DFT results

We ran DFT-HSE06 on interstitial O near SiO$_2$ on the (0001) and (000-1) faces of 4H-SiC (3.1 Å into the amorphous SiO2 from interface 1, the Si face, (0001), of 4H-SiC against SiO2, bonded to 1 O + 1 Si at charge 0, bonded to 2 Si at charge -2) (remark: one site in one model; shallow levels aren't counted) and found that its stable charge with the Fermi level at the VBM of 4H-SiC is 0.00 e and its stable charge with the Fermi level at the CBM of 4H-SiC is -2 e.